Relaxed structures from a DFT study of a Ga dangling bond (backed by two Sb and one O) near the interface of Al2O3 on Ga-terminated GaSb(001)

They can include metastable forms and reference structures, such as a clean host or a free molecule. Learned potentials proposed many of the starting structures, and made any amorphous part.

A reaction's end (Al62FGa48H2O104Sb40, net moment 1 μB), relaxed in r2SCAN:
257
Lattice="12.2634 0 0 0 12.2634 0 -0.6517 0.1208 28.6474" pbc="T T T"
Ga 0.924 3.016 0.021
O 9.08 8.475 0.033
Ga 2.508 12.26 0.004
Ga 2.765 6.551 0.327
Ga 5.935 2.777 0.364
Ga 0.248 8.499 0.362
Ga 7.228 9.11 0.395
Ga 8.484 6.596 0.493
H 7.171 7.521 1.078
Sb 10.749 1.86 1.402
Sb 4.572 7.959 1.667
Sb 4.231 1.365 1.757
Sb 7.436 4.474 1.818
Sb 1.359 10.563 1.76
Sb 7.969 11.117 1.77
Sb 1.637 4.705 1.886
Sb 10.674 7.368 1.922
Ga 11.965 12.223 3.071
Ga 9.181 3.067 3.241
Ga 5.813 6.155 3.213
Ga 6.016 12.159 3.211
Ga 3 9.188 3.348
Ga 9.159 9.212 3.271
Ga 3.023 3.03 3.411
Ga -0.07 5.982 3.494
Sb 1.308 1.471 4.73
Sb 7.563 1.507 4.721
Sb 7.523 7.625 4.731
Sb 10.63 10.736 4.835
Sb 4.512 4.603 4.902
Sb 1.482 7.639 4.867
Sb 4.505 10.721 4.867
Sb 10.604 4.504 4.95
Ga 6.096 3.039 6.311
Ga 9.039 6.144 6.341
Ga -0.061 9.211 6.323
Ga 2.917 12.259 6.312
Ga 9.053 12.259 6.323
Ga -0.122 2.958 6.431
Ga 2.958 6.103 6.422
Ga 6.036 9.134 6.364
Sb 4.495 1.541 7.81
Sb 10.65 7.676 7.816
Sb 1.419 4.561 7.918
Sb 7.557 4.562 7.89
Sb 1.427 10.716 7.894
Sb 7.559 10.717 7.878
Sb 10.57 1.466 7.952
Sb 4.488 7.614 7.951
Ga 3.002 3.035 9.403
Ga -0.127 6.142 9.397
Ga 2.904 9.148 9.443
Ga 9.156 9.203 9.358
Ga -0.104 12.225 9.449
Ga 6.008 12.28 9.373
Ga 9.067 3.062 9.466
Ga 5.994 6.018 9.45
Sb 7.649 7.582 10.785
Sb 1.449 1.537 10.925
Sb 10.625 4.627 10.947
Sb 4.443 10.752 10.851
Sb 7.496 1.553 11.007
Sb 1.361 7.621 11.043
Sb 10.65 10.691 10.995
Sb 4.491 4.475 11.055
Ga 6.093 9.168 12.114
Ga -0.035 3.138 12.432
Ga 9.122 12.298 12.443
Ga 2.918 6.023 12.527
Ga 9.072 6.131 12.483
Ga 2.962 12.275 12.465
Ga -0.157 9.176 12.642
Ga 5.964 2.956 12.745
Sb 4.702 7.603 13.654
Sb 7.463 10.695 13.714
Sb 10.666 1.641 13.942
Sb 7.627 4.635 14.122
Sb 1.437 10.794 14.051
Sb 1.396 4.539 14.191
Sb 10.411 7.692 14.194
Sb 4.332 1.389 14.265
Ga 3.413 9.336 15.085
Ga 5.709 11.672 15.408
Ga 0.032 0.336 15.515
Ga 11.821 5.929 15.546
Ga 6.283 6.455 15.55
Ga 8.464 9.069 15.489
Ga 9.466 3.356 15.576
Ga 2.473 2.62 15.957
O 2.374 7.916 16.016
O 4.908 10.05 16.046
O 5.975 2.922 16.314
O 10.769 4.574 16.342
O 4.401 5.611 16.291
O 6.974 8.151 16.263
O -0.364 9.451 16.382
O 6.963 0.086 16.65
O 1.259 1.257 16.61
H 2.213 0.169 16.736
F 2.857 11.667 16.729
Al 0.865 8.354 16.837
O 9.021 10.279 16.919
O 8.764 2.341 16.977
Al 3.388 6.824 17.009
Al 7.057 1.814 17.103
Al 5.383 4.335 17.083
O 11.318 12.174 17.1
O 0.312 6.71 17.187
Al 10.776 10.496 17.174
O 6.676 5.537 17.319
Al 5.788 8.979 17.38
O 4.242 8.181 17.829
O 11.286 2.446 17.876
Al 11.488 4.153 17.907
Al 7.836 11.239 17.933
O 6.2 10.511 18.264
Al 0.066 0.971 18.447
O 1.559 8.934 18.386
Al 9.725 1.725 18.475
O 0.939 4.275 18.473
O 9.076 6.906 18.5
O 4.474 3.82 18.561
O 2.713 6.212 18.563
Al 7.453 6.431 18.605
O 8.529 0.359 18.746
O 6.432 1.9 18.762
O 4.074 0.504 18.95
Al 0.78 6.071 18.864
O 6.534 7.945 18.89
O 11.096 10.123 18.88
O 1.065 11.725 18.898
O 11.215 5.43 19.09
Al 3.18 8.753 19.107
Al 4.762 2.133 19.193
Al 0.559 10.124 19.216
O 1.528 1.732 19.414
Al 3.656 5.039 19.544
Al 5.135 11.33 19.467
O 3.54 10.404 19.629
Al 2.472 0.181 19.698
O 8.849 2.711 19.694
O 8.3 10.104 19.682
O 10.982 1.048 19.777
Al 10.175 6.639 19.765
Al 1.157 3.336 19.964
Al 7.612 1.302 20.109
O 7.406 5.419 20.116
Al 9.939 9.893 20.148
Al 6.975 9.024 20.177
O 0.744 6.99 20.34
O 6.151 0.157 20.637
O 2.58 4.183 20.641
O 10.156 8.24 20.602
O 4.739 5.914 20.654
O 5.682 10.05 20.793
O 4.218 2.251 20.874
O 3.282 8.264 20.874
O 0.794 9.718 20.869
Al 8.064 3.896 20.952
O -0.075 3.54 21.194
Al 10.293 1.821 21.271
O 6.906 2.609 21.265
O 2.694 11.786 21.418
O 8.841 0.712 21.463
Al 6.449 6.132 21.534
O 10.37 6.069 21.565
Al 3.436 10.095 21.584
O 7.124 7.9 21.659
Al 1.314 7.992 21.66
O 10.491 10.608 21.73
O 9.561 3.462 21.868
Al 3.823 6.849 21.863
Al 5.529 1.91 21.994
Al 10.94 4.494 21.985
Al 3.048 3.137 22.066
Al 6.176 11.307 22.073
O 1.783 1.86 22.232
Al 10.514 7.691 22.22
Al -0.096 10.194 22.306
O 7.314 4.895 22.476
Al 9.194 11.623 22.471
O 7.763 10.53 22.566
O 11.369 1.584 22.721
O 2.287 6.64 22.68
O -0.224 8.396 22.721
Al 1.998 0.269 22.842
O 2.217 9.332 22.823
O 4.679 10.635 22.896
O 5.167 6.547 22.979
O 6.148 0.652 23.109
Al 0.45 2.852 23.076
Al 7.674 8.813 23.132
O 4.5 2.876 23.192
O 1.963 3.969 23.282
O 0.515 11.573 23.291
O 9.274 8.011 23.459
O 11.614 4.289 23.574
O 9.877 12.125 23.976
O 3.296 0.482 24.092
Al 7.818 4.417 24.052
Al 2.076 5.516 24.1
Al 11.6 0.478 24.173
Al 1.947 9.119 24.532
Al 4.24 11.271 24.455
Al 6.945 1.281 24.586
O 8.067 2.717 24.601
O 9.187 5.337 24.62
Al 5.084 5.889 24.607
Al 3.997 2.05 24.653
O 6.906 9.023 24.688
O 0.52 1.806 24.764
Al 9.489 7.017 24.963
O 6.455 4.907 25.139
O 3.573 5.138 25.061
Al 11.341 4.975 25.181
O 2.98 10.341 25.206
O 7.631 12.091 25.187
O 0.81 5.604 25.311
O 2.323 7.575 25.299
O 0.401 9.13 25.413
O 5.458 1.624 25.545
O 11.081 6.792 25.576
O 5.144 7.226 25.75
Al 9.41 12.001 25.737
Al 7.006 10.473 25.831
O 5.36 11.308 25.824
O 11.293 11.82 25.824
O 2.999 2.65 25.919
Al 0.52 7.3 26.037
Al 9.183 2.948 26.118
O 10.742 3.692 26.209
O 8.617 7.832 26.181
Al 1.287 2.328 26.28
Al 6.768 7.8 26.304
Al -0.139 10.443 26.507
O 8.75 10.524 26.493
Al 3.589 7.49 26.571
O 9.194 1.264 26.704
Al 3.177 4.369 26.745
Al 5.167 0.485 26.938
Al 6.562 4.646 26.956
Al 3.009 10.492 26.984
O 6.42 9.304 27.168
O 7.891 3.486 27.253
O 1.407 3.856 27.258
Al 9.287 9.083 27.279
O 1.331 10.957 27.319
O 4.93 3.993 27.437
O 6.966 6.316 27.439
O 3.111 6.042 27.499
O 3.476 8.934 27.481
O 11.003 9.454 27.514
O 3.618 12.099 27.544
O 0.842 1.471 27.805
O 0.689 7.468 27.876
O 6.232 1.299 28.118
Ga 8.107 1.669 28.265

A reaction's end (Al62FGa48H2O104Sb40, net moment 1 μB), relaxed in r2SCAN:
257
Lattice="12.2634 0 0 0 12.2634 0 -0.6517 0.1208 28.6474" pbc="T T T"
O 9.075 8.483 0.044
Ga 2.754 6.538 0.337
Ga 5.934 2.769 0.356
Ga 0.246 8.503 0.363
Ga 7.219 9.115 0.4
Ga 8.48 6.601 0.491
H 7.17 7.523 1.086
Sb 10.739 1.863 1.389
Sb 4.569 7.959 1.66
Sb 4.228 1.368 1.752
Sb 7.435 4.474 1.814
Sb 1.364 10.57 1.753
Sb 7.971 11.125 1.764
Sb 1.622 4.693 1.878
Sb 10.672 7.375 1.92
Ga 11.966 12.236 3.055
Ga 9.185 3.074 3.232
Ga 5.817 6.161 3.205
Ga 6.019 12.17 3.201
Ga 3.007 9.198 3.34
Ga 9.161 9.222 3.265
Ga 3.026 3.037 3.403
Ga -0.067 5.99 3.487
Sb 1.306 1.488 4.719
Sb 7.567 1.517 4.712
Sb 7.524 7.638 4.721
Sb 10.634 10.751 4.823
Sb 10.606 4.515 4.94
Sb 4.516 4.612 4.892
Sb 1.487 7.647 4.856
Sb 4.51 10.734 4.857
Ga 6.108 3.051 6.304
Ga 9.043 6.158 6.332
Ga -0.054 9.225 6.311
Ga 2.921 12.28 6.294
Ga 9.064 12.276 6.317
Ga -0.116 2.979 6.429
Ga 2.964 6.112 6.415
Ga 6.045 9.152 6.357
Sb 4.498 1.56 7.793
Sb 10.652 7.695 7.798
Sb 10.575 1.487 7.944
Sb 1.425 4.579 7.916
Sb 7.57 4.575 7.88
Sb 4.494 7.631 7.931
Sb 1.43 10.745 7.87
Sb 7.569 10.736 7.87
Ga 6.014 0.043 9.365
Ga 3.013 3.047 9.408
Ga 6.003 6.033 9.437
Ga -0.124 6.169 9.398
Ga 2.906 9.172 9.416
Ga 9.171 9.226 9.36
Ga -0.087 12.254 9.445
Ga 9.085 3.086 9.48
Sb 7.669 7.587 10.76
Sb 4.451 10.764 10.82
Sb 1.452 1.561 10.929
Sb 7.481 1.589 11.001
Sb 4.468 4.539 11.037
Sb 10.657 4.641 10.954
Sb 1.348 7.691 11.009
Sb 10.662 10.727 10.984
Ga 6.1 9.17 12.097
Ga 9.139 0.087 12.437
Ga 2.963 12.255 12.45
Ga 0.06 3.226 12.495
Ga 2.84 6.065 12.52
Ga 9.089 6.145 12.483
Ga 5.973 3.049 12.732
Ga -0.162 9.21 12.666
Sb 4.701 7.603 13.606
Sb 7.548 10.651 13.66
Sb 10.686 1.689 13.909
Sb 7.642 4.666 14.124
Sb 1.433 10.828 14.086
Sb 4.376 1.367 14.19
Sb 1.572 4.516 14.239
Sb 10.445 7.681 14.197
Ga 3.432 9.324 15.06
Ga 5.788 11.636 15.33
Ga -0.337 5.894 15.503
Ga 8.491 9.049 15.508
Ga -0.048 0.378 15.563
Ga 9.479 3.369 15.583
Ga 6.285 6.481 15.554
O 2.399 7.925 16.011
O 4.899 10.077 16.026
O 6.956 8.194 16.233
O 6.045 2.993 16.295
O 10.808 4.587 16.302
O 4.491 5.669 16.321
Ga 2.843 0.979 16.376
O -0.343 9.465 16.377
O 6.994 0.077 16.584
O 1.076 1.313 16.699
H 3.247 11.791 16.701
Al 0.884 8.362 16.838
O 8.764 2.326 16.944
O 9.021 10.257 16.917
Al 3.42 6.843 17.016
Al 7.049 1.807 17.08
Al 5.489 4.388 17.136
O 11.23 12.173 17.116
O 0.34 6.716 17.171
Al 10.776 10.478 17.189
O 6.803 5.582 17.267
Al 5.796 9.002 17.397
F 3.557 2.291 17.514
O 4.26 8.203 17.833
O 11.248 2.48 17.896
Al 11.509 4.171 17.881
Al 7.833 11.241 17.922
O 6.191 10.541 18.256
Al 0.067 1.003 18.416
O 1.578 8.935 18.388
Al 9.7 1.736 18.47
O 0.958 4.313 18.455
O 9.116 6.972 18.515
O 2.745 6.289 18.603
Al 7.505 6.455 18.605
O 8.488 0.374 18.729
O 6.323 1.806 18.703
O 4.72 4.016 18.691
Al 0.783 6.088 18.856
O 6.567 7.962 18.875
O 11.133 10.105 18.886
O 1.091 11.744 18.902
O 4.018 0.379 19.037
Al 4.612 2.139 19.009
O 11.214 5.436 19.072
Al 3.179 8.653 19.154
Al 0.598 10.138 19.226
O 1.477 1.767 19.451
Al 5.115 11.282 19.52
O 8.752 2.726 19.63
Al 3.724 5.11 19.585
O 8.347 10.113 19.655
O 3.578 10.275 19.73
Al 2.418 0.262 19.799
O 10.951 1.055 19.766
Al 10.209 6.657 19.776
Al 1.166 3.396 19.949
Al 7.547 1.32 20.063
O 7.425 5.444 20.11
Al 7.05 9.013 20.174
Al 9.976 9.902 20.158
O 0.706 6.984 20.344
O 2.604 4.227 20.628
O 10.156 8.251 20.634
O 6.088 0.186 20.695
O 4.766 5.993 20.715
O 4.149 2.223 20.77
O 5.801 10.052 20.788
Al 8.033 3.883 20.922
O 3.202 8.209 20.94
O 0.801 9.708 20.88
O 6.867 2.602 21.245
O -0.039 3.577 21.208
Al 10.274 1.786 21.27
O 8.815 0.703 21.446
Al 6.47 6.149 21.538
O 2.613 11.767 21.452
O 10.367 6.065 21.569
Al 3.314 10.079 21.599
O 7.166 7.893 21.666
Al 1.3 7.955 21.676
O 10.507 10.619 21.747
O 9.564 3.442 21.799
Al 5.486 1.791 21.862
Al 3.828 6.858 21.943
Al 3.053 3.112 22.015
Al 10.931 4.485 21.972
Al 6.174 11.274 22.085
O 1.773 1.844 22.219
Al 10.5 7.678 22.241
Al -0.082 10.173 22.329
O 7.315 4.89 22.468
Al 9.189 11.627 22.468
O 7.775 10.523 22.602
O 11.364 1.579 22.708
O 2.275 6.623 22.728
O -0.235 8.373 22.733
Al 1.958 0.272 22.882
O 2.149 9.33 22.86
O 4.633 10.599 22.857
Al 0.449 2.853 23.042
O 5.188 6.583 23.036
O 6.111 0.612 23.115
O 4.488 2.804 23.114
Al 7.681 8.805 23.148
O 1.974 3.94 23.271
O 0.488 11.563 23.325
O 9.272 7.994 23.49
O 11.595 4.276 23.572
Al 7.794 4.411 24.049
O 9.851 12.154 23.979
O 3.273 0.463 24.105
Al 2.068 5.47 24.103
Al 11.579 0.482 24.173
Al 4.229 11.253 24.426
Al 6.922 1.281 24.555
Al 3.989 2.045 24.609
O 8.056 2.714 24.594
O 9.165 5.316 24.645
Al 5.077 5.898 24.639
Al 1.921 9.11 24.566
O 6.897 9.015 24.701
O 0.518 1.795 24.751
Al 9.481 6.995 24.987
O 6.443 4.904 25.15
O 3.568 5.131 25.068
Al 11.342 4.956 25.183
O 2.981 10.323 25.209
O 7.609 12.111 25.215
O 0.807 5.584 25.316
O 2.304 7.58 25.348
O 0.371 9.119 25.432
O 5.444 1.637 25.526
O 11.074 6.765 25.596
Al 9.392 12.011 25.738
O 5.132 7.226 25.79
Al 6.994 10.481 25.831
O 5.341 11.303 25.807
O 11.272 11.82 25.827
O 3.001 2.648 25.895
Al 0.513 7.282 26.049
Al 9.176 2.952 26.104
O 10.746 3.678 26.218
O 8.614 7.829 26.198
Al 1.293 2.319 26.261
Al 6.762 7.809 26.311
Al -0.154 10.448 26.51
O 8.742 10.524 26.486
Al 3.577 7.495 26.604
O 9.195 1.272 26.708
Al 3.178 4.359 26.743
Al 5.157 0.494 26.907
Al 6.56 4.647 26.959
Al 3.013 10.496 26.981
O 6.414 9.313 27.177
O 7.889 3.487 27.253
O 1.413 3.842 27.254
Al 9.278 9.09 27.284
O 1.329 10.958 27.31
O 4.928 3.991 27.443
O 6.965 6.316 27.446
O 3.105 6.032 27.515
O 3.472 8.945 27.511
O 10.992 9.466 27.531
O 3.614 12.106 27.54
O 0.837 1.466 27.79
O 0.677 7.458 27.891
O 6.221 1.3 28.105
Ga 8.096 1.678 28.246
Ga 0.26 3.13 28.644
Ga 1.856 12.381 28.631

A reaction's end (Al62FGa48H2O104Sb40, net moment 1 μB), relaxed in r2SCAN:
257
Lattice="12.2634 0 0 0 12.2634 0 -0.6517 0.1208 28.6474" pbc="T T T"
Ga 2.505 0.005 0.013
Ga 0.921 3.025 0.029
O 9.063 8.479 0.031
Ga 2.767 6.561 0.321
Ga 5.94 2.777 0.356
Ga 0.256 8.504 0.357
Ga 7.197 9.111 0.406
Ga 8.489 6.603 0.513
H 7.196 7.522 1.125
Sb 10.781 1.871 1.407
Sb 4.589 7.963 1.652
Sb 7.978 11.146 1.726
Sb 4.236 1.381 1.751
Sb 7.445 4.468 1.816
Sb 1.362 10.569 1.76
Sb 1.654 4.723 1.882
Sb 10.692 7.376 1.918
Ga 11.989 12.249 3.072
Ga 9.201 3.076 3.238
Ga 5.838 6.165 3.204
Ga 9.18 9.239 3.233
Ga 6.035 12.183 3.189
Ga 3.024 9.204 3.336
Ga 3.035 3.047 3.4
Ga -0.047 5.996 3.488
Sb 1.327 1.495 4.725
Sb 7.578 1.518 4.713
Sb 7.546 7.653 4.705
Sb 4.529 10.741 4.849
Sb 10.639 10.753 4.817
Sb 10.624 4.52 4.94
Sb 4.522 4.62 4.888
Sb 1.502 7.654 4.858
Ga 6.105 3.053 6.293
Ga 9.052 6.163 6.312
Ga 6.05 9.143 6.34
Ga -0.054 9.226 6.303
Ga 2.929 12.272 6.287
Ga 9.061 12.263 6.312
Ga -0.112 2.968 6.421
Ga 2.971 6.113 6.416
Sb 4.504 1.548 7.792
Sb 10.661 7.686 7.801
Sb 10.582 1.47 7.935
Sb 1.426 4.57 7.913
Sb 7.572 4.579 7.861
Sb 4.505 7.63 7.933
Sb 1.436 10.734 7.868
Sb 7.567 10.721 7.871
Ga 9.165 9.203 9.35
Ga 3.002 3.03 9.389
Ga 9.056 3.058 9.428
Ga 6.002 6.018 9.418
Ga -0.125 6.151 9.388
Ga 2.892 9.145 9.402
Ga -0.106 12.218 9.426
Ga 6.007 12.285 9.357
Sb 7.648 7.58 10.773
Sb 4.43 10.748 10.822
Sb 1.443 1.523 10.911
Sb 10.604 4.625 10.914
Sb 7.492 1.561 10.99
Sb 4.496 4.484 11.028
Sb 1.366 7.638 11.031
Sb 10.654 10.693 10.996
Ga 6.067 9.155 12.086
Ga -0.09 3.11 12.38
Ga 2.948 12.241 12.443
Ga 9.089 12.288 12.418
Ga 2.905 6.016 12.482
Ga 9.064 6.119 12.469
Ga -0.162 9.16 12.635
Ga 5.952 2.962 12.709
Sb 4.705 7.569 13.633
Sb 7.437 10.672 13.703
Sb 10.645 1.596 13.919
Sb 1.356 4.503 14.119
Sb 7.614 4.618 14.106
Sb 1.445 10.772 14.072
Sb 4.333 1.333 14.249
Sb 10.405 7.684 14.189
Ga 3.421 9.281 15.07
Ga 5.698 11.616 15.418
Ga 0 0.276 15.503
Ga 9.432 3.306 15.548
Ga 11.8 5.891 15.508
Ga 8.433 9.034 15.47
Ga 2.254 2.378 15.575
Ga 6.277 6.418 15.555
O 2.395 7.87 16.032
O 4.814 10.058 16.138
O 10.708 4.576 16.334
O 4.481 5.628 16.329
O 6.924 8.138 16.254
O 5.937 2.881 16.353
O -0.356 9.415 16.412
O 1.107 1.307 16.583
O 6.959 12.309 16.651
Al 0.873 8.307 16.83
O 9.007 10.228 16.919
O 8.756 2.301 16.976
F 2.807 3.395 17.042
Al 3.406 6.787 17.031
Al 7.051 1.776 17.096
Al 5.428 4.32 17.133
O 11.264 12.145 17.087
O 0.335 6.654 17.186
Al 10.758 10.458 17.17
O 6.755 5.492 17.317
Al 5.781 8.939 17.412
H 1.687 3.851 17.83
O 11.264 2.448 17.873
Al 11.38 4.146 17.89
O 4.245 8.128 17.893
Al 7.842 11.206 17.925
Al 0.103 0.953 18.335
O 6.213 10.473 18.277
O 0.94 4.176 18.446
O 1.567 8.899 18.384
Al 9.739 1.666 18.467
O 2.704 6.096 18.548
O 9.139 6.793 18.522
Al 7.494 6.385 18.62
O 4.658 3.858 18.697
O 8.549 0.309 18.752
O 6.467 1.841 18.767
O 1.117 11.682 18.773
O 4.098 0.493 18.889
Al 0.813 6.083 18.865
O 6.579 7.909 18.892
O 11.093 10.113 18.88
O 11.319 5.394 19.117
Al 3.181 8.776 19.12
Al 4.805 2.12 19.203
Al 0.557 10.115 19.183
O 1.54 1.689 19.372
Al 5.159 11.322 19.462
Al 2.496 0.134 19.63
Al 3.707 5.021 19.591
O 3.541 10.43 19.604
O 8.896 2.67 19.714
O 8.305 10.073 19.7
O 11.024 1.02 19.753
Al 10.247 6.611 19.788
Al 7.632 1.265 20.11
Al 1.148 3.211 20.07
O 7.403 5.396 20.139
Al 6.978 9.001 20.186
Al 9.947 9.877 20.154
O 0.766 6.997 20.332
O 6.158 0.129 20.635
O 2.569 4.143 20.618
O 10.186 8.22 20.596
O 4.735 5.937 20.694
O 0.8 9.731 20.845
O 5.672 10.023 20.794
O 4.212 2.205 20.878
O 3.283 8.287 20.88
Al 8.052 3.875 20.968
Al 10.298 1.815 21.236
O 6.902 2.581 21.246
O -0.129 3.538 21.181
O 2.679 11.794 21.384
O 8.854 0.691 21.452
Al 6.456 6.124 21.558
O 10.403 6.06 21.576
Al 3.426 10.113 21.588
O 7.133 7.886 21.67
Al 1.322 8 21.661
O 10.492 10.589 21.736
O 9.535 3.449 21.895
Al 3.841 6.889 21.896
Al 5.531 1.899 22
Al 10.909 4.474 22.029
Al 3.061 3.134 22.071
Al 6.174 11.291 22.076
O 1.754 1.886 22.172
Al 10.521 7.692 22.227
Al -0.084 10.198 22.292
O 7.292 4.866 22.494
Al 9.196 11.609 22.471
O 7.761 10.521 22.565
O 11.368 1.586 22.713
O 2.292 6.645 22.674
O -0.211 8.398 22.707
Al 1.985 0.291 22.801
O 2.206 9.344 22.818
O 4.662 10.647 22.889
O 5.182 6.569 23.005
O 6.151 0.644 23.109
Al 0.444 2.846 23.111
Al 7.676 8.808 23.141
O 4.506 2.885 23.187
O 1.965 3.968 23.275
O 0.515 11.585 23.268
O 9.283 8.015 23.46
O 11.617 4.272 23.594
O 3.285 0.509 24.05
O 9.872 12.124 23.972
Al 7.824 4.409 24.071
Al 2.081 5.52 24.101
Al 11.593 0.474 24.166
Al 4.224 11.295 24.447
Al 1.94 9.13 24.532
Al 6.946 1.278 24.593
O 8.067 2.71 24.618
O 9.203 5.343 24.594
Al 5.094 5.891 24.626
Al 3.996 2.063 24.652
O 6.901 9.022 24.687
O 0.528 1.804 24.755
Al 9.489 7.019 24.967
O 3.577 5.136 25.054
O 6.467 4.915 25.155
Al 11.332 4.975 25.197
O 2.959 10.37 25.192
O 7.627 12.086 25.188
O 0.805 5.611 25.299
O 2.326 7.581 25.284
O 0.393 9.132 25.405
O 5.451 1.622 25.536
O 11.077 6.792 25.587
Al 9.406 11.994 25.736
O 5.143 7.229 25.761
Al 6.996 10.47 25.833
O 5.348 11.312 25.81
O 11.293 11.821 25.811
O 2.995 2.653 25.914
Al 0.519 7.305 26.033
Al 9.171 2.93 26.159
O 10.728 3.688 26.214
O 8.61 7.828 26.182
Al 1.287 2.329 26.286
Al 6.765 7.798 26.324
Al -0.146 10.443 26.506
O 8.749 10.513 26.48
Al 3.584 7.499 26.568
O 9.191 1.242 26.721
Al 3.177 4.373 26.748
Al 5.157 0.485 26.935
Al 6.569 4.649 26.977
Al 2.993 10.507 26.976
O 1.403 3.862 27.249
O 6.409 9.309 27.168
O 7.886 3.486 27.269
Al 9.281 9.08 27.285
O 1.319 10.963 27.316
O 4.926 4.001 27.432
O 3.106 6.049 27.487
O 6.959 6.323 27.457
O 3.465 8.95 27.463
O 10.997 9.456 27.51
O 3.605 12.109 27.53
O 0.842 1.476 27.804
O 0.696 7.479 27.861
O 6.219 1.298 28.11
Ga 8.109 1.584 28.31
